Calculated properties

| formula | system | functional | remark | areal net Bader charge density of the lower WSi₂ slab [e/nm²] | net charge per unit area of the TaN from Bader analysis [e/nm²] | net Bader charge per area of the upper WSi₂ [e/nm²] |
|---|---|---|---|---|---|---|
| the C11b WSi2(110) / 7 atomic planes of N-terminated rock-salt TaN(111) / C11b WSi2(110) junction | listed from the bottom up, matched at 3:7:3 surface cells, strained by up to 3.4%, each crystal's close-packed rows turned from the last one's by 19° then 19° | r²SCAN | an idealized interface; a layer is distorted or partly rebuilt; a lower structure may exist | 10.4 | -17.6 | 7.2 |